Computed values

| Formula | System | Theory | Result |
|---|---|---|---|
| polar orthorhombic (Pca21) Hf0.5Zr0.5O2 with Mg on 3.12% of the cation sites and compensating vacancies on 1.56% of the O sites | clamped to the polar phase's (001) plane at +3% biaxial strain, in its own lowest orientation, one quasi-random Zr16Hf15MgO63 cell | r²SCAN+rVV10 | effective coordination number of magnesium 5.0; mean bond length at Mg sites 2.088 Å; effective coordination number of hafnium 6.4; mean bond length at Hf sites 2.136 Å; effective coordination number of zirconium 6.4; mean bond length at Zr sites 2.151 Å |
| Hf0.5Zr0.5O2 with the monoclinic P21/c structure and dual cation substitution by Mg (6.25%) and Nb (12.5%) | zero external stress, random alloy modelled by one Hf13Zr13Nb4Mg2O64 SQS | r²SCAN+rVV10 | effective coordination number of magnesium 6.4; mean bond length at Mg sites 2.154 Å; effective coordination number of oxygen 3.4; mean bond length at O sites 2.117 Å |